DFT results

## TiNbGaC (P$\bar{6}$m2, No. 187)
PET-OMAD-S (machine-learned potential) results
isotropic shear modulus μ (Hill approximation): 102.9 GPa
VRH-averaged elastic modulus E: 251.7 GPa
elastic stiffness coefficient c$_{11}$: 280.4 GPa
elastic stiffness coefficient c$_{12}$: 85.06 GPa
elastic stiffness coefficient c$_{13}$: 91.38 GPa
elastic stiffness coefficient c$_{33}$: 264.8 GPa

## Nb$_5$Ru$_6$Pt (Immm, No. 71)
PET-OMAD-S (machine-learned potential) results
isotropic shear modulus μ (Hill approximation): 87.14 GPa
VRH-averaged elastic modulus E: 234.0 GPa
VRH Poisson's ratio: 0.343
aggregate compressional wave velocity V$_P$: 5.629 km s⁻¹
aggregate shear-wave velocity V$_S$: 2.755 km s⁻¹
Θ$_D$ (elastic): 371.4 K

## Na$_5$HClF$_3$ (Cm, No. 8)
SevenNet-0+D3(BJ) (machine-learned potential) results
isotropic shear modulus μ (Hill approximation): 22.70 GPa
VRH-averaged elastic modulus E: 55.25 GPa
maximum zone-centre phonon frequency ω$_{max}$ of the modelled cell: 835.1 cm⁻¹
alloy formation enthalpy from the C2/m parent compounds Na$_5$HF$_4$ and Na$_5$HCl$_4$: 36.82 meV/atom
VRH Poisson's ratio: 0.217
aggregate compressional wave velocity V$_P$: 5.112 km s⁻¹

## AgPd$_5$Al (P1, No. 1)
EAM (force field) results
isotropic shear modulus μ (Hill approximation): 40.99 GPa
VRH-averaged elastic modulus E: 113.1 GPa
maximum zone-centre phonon frequency ω$_{max}$ of the modelled cell: 273.3 cm⁻¹
alloy formation enthalpy from the R$\bar{3}$ parent compounds Ag$_6$Al and Pd$_6$Al: 25.58 meV/atom
VRH Poisson's ratio: 0.380
aggregate compressional wave velocity V$_P$: 4.515 km s⁻¹

## Ga$_3$BNP$_3$ (Cm, No. 8)
MACE-MPA-0 (machine-learned potential) results
isotropic shear modulus μ (Hill approximation): 39.78 GPa
VRH-averaged elastic modulus E: 102.2 GPa
VRH Poisson's ratio: 0.284
empirical Vickers hardness estimate: 6.007 GPa
aggregate compressional wave velocity V$_P$: 5.566 km s⁻¹
aggregate shear-wave velocity V$_S$: 3.056 km s⁻¹

## Cs$_2$TlAs (Amm2, No. 38)
MACE-MPA-0 (machine-learned potential) results
isotropic shear modulus μ (Hill approximation): 6.16 GPa
VRH-averaged elastic modulus E: 15.75 GPa
VRH Poisson's ratio: 0.279
aggregate compressional wave velocity V$_P$: 2.019 km s⁻¹
aggregate shear-wave velocity V$_S$: 1.117 km s⁻¹
Θ$_D$ (elastic): 103.5 K

## InGaS$_2$ (P2$_1$/m, No. 11)
PET-OMAD-S (machine-learned potential) results
isotropic shear modulus μ (Hill approximation): 10.61 GPa
VRH-averaged elastic modulus E: 25.72 GPa
VRH Poisson's ratio: 0.212
aggregate compressional wave velocity V$_P$: 2.741 km s⁻¹
aggregate shear-wave velocity V$_S$: 1.657 km s⁻¹
Θ$_D$ (elastic): 182.4 K

## CsPbSe3 (P-1)
PET-OMAD-S (machine-learned potential) results
isotropic shear modulus μ (Hill approximation): 6.71 GPa
VRH-averaged elastic modulus E: 16.96 GPa
maximum zone-centre phonon frequency ω$_{max}$ of the modelled cell: 244.9 cm⁻¹
VRH Poisson's ratio: 0.264
aggregate compressional wave velocity V$_P$: 1.979 km s⁻¹
aggregate shear-wave velocity V$_S$: 1.121 km s⁻¹

## MoNi$_2$ (Cmcm, No. 63)
SevenNet-0 (machine-learned potential) results
isotropic shear modulus μ (Hill approximation): 48.49 GPa
VRH-averaged elastic modulus E: 135.9 GPa
VRH Poisson's ratio: 0.402
aggregate compressional wave velocity V$_P$: 5.571 km s⁻¹
aggregate shear-wave velocity V$_S$: 2.257 km s⁻¹
Θ$_D$ (elastic): 328.7 K

## Co$_3$Pt$_2$Cu$_7$ (P2/m, No. 10)
MACE-MPA-0 (machine-learned potential) results
isotropic shear modulus μ (Hill approximation): 61.62 GPa
VRH-averaged elastic modulus E: 164.0 GPa
maximum zone-centre phonon frequency ω$_{max}$ of the modelled cell: 226.4 cm⁻¹
alloy formation enthalpy from the Cmmm parent compounds Co$_5$Cu$_7$ and Pt$_5$Cu$_7$: -30.87 meV/atom
VRH Poisson's ratio: 0.331
aggregate compressional wave velocity V$_P$: 4.652 km s⁻¹

## ScPdGa (P$\bar{6}$m2, No. 187)
MACE-MPA-0 (machine-learned potential) results
isotropic shear modulus μ (Hill approximation): 30.84 GPa
VRH-averaged elastic modulus E: 83.27 GPa
elastic stiffness coefficient c$_{11}$: 169.0 GPa
elastic stiffness coefficient c$_{12}$: 118.4 GPa
elastic stiffness coefficient c$_{13}$: 50.67 GPa
elastic stiffness coefficient c$_{33}$: 109.6 GPa

## Co5Cu (Pmn21)
PET-OMat-S (machine-learned potential) results
isotropic shear modulus μ (Hill approximation): 81.49 GPa
VRH-averaged elastic modulus E: 212.2 GPa
VRH Poisson's ratio: 0.302

## Be2SnSiSb3As (P1)
PBEsol results
isotropic shear modulus μ (Hill approximation): 37.36 GPa
VRH-averaged elastic modulus E: 92.83 GPa
maximum zone-centre phonon frequency ω$_{max}$ of the modelled cell: 533.1 cm⁻¹
alloy formation enthalpy from the I$\bar{4}$ parent compounds Be$_2$SnSiAs$_4$ and Be$_2$SnSiSb$_4$: 13.72 meV/atom
VRH Poisson's ratio: 0.242
aggregate compressional wave velocity V$_P$: 4.625 km s⁻¹

## Al$_5$As$_2$Sb$_3$ (Cm, No. 8)
PET-MAD-S 1.6+D3(BJ) (machine-learned potential) results
isotropic shear modulus μ (Hill approximation): 32.39 GPa
VRH-averaged elastic modulus E: 81.92 GPa
maximum zone-centre phonon frequency ω$_{max}$ of the modelled cell: 357.2 cm⁻¹
VRH Poisson's ratio: 0.265
empirical Vickers hardness estimate: 4.891 GPa
aggregate compressional wave velocity V$_P$: 4.966 km s⁻¹

## TaW$_2$Mo (Fm$\bar{3}$m, No. 225)
PET-OMAD-S (machine-learned potential) results
isotropic shear modulus μ (Hill approximation): 94.99 GPa
VRH-averaged elastic modulus E: 254.0 GPa
elastic stiffness coefficient c$_{11}$: 397.8 GPa
elastic stiffness coefficient c$_{12}$: 190.8 GPa
elastic stiffness coefficient c$_{44}$: 89.71 GPa
VRH Poisson's ratio: 0.337

## Mg$_4$Pt$_2$GaSi (P$\bar{6}$m2, No. 187)
MACE-MPA-0 (machine-learned potential) results
isotropic shear modulus μ (Hill approximation): 51.67 GPa
VRH-averaged elastic modulus E: 131.3 GPa
elastic stiffness coefficient c$_{11}$: 179.7 GPa
elastic stiffness coefficient c$_{12}$: 93.64 GPa
elastic stiffness coefficient c$_{13}$: 33.90 GPa
elastic stiffness coefficient c$_{33}$: 183.1 GPa